Computed values

amorphous InGaZnO4, Zn atom (bonded to 4 O at 1.87 to 2.03 Å), defect-free, quenched sample 8
functional: LAK on r²SCAN geometries
remark: such values missed their lab check; a learned potential made the glass
quadrupole coupling C_Q of ⁶⁷Zn: 25.8 MHz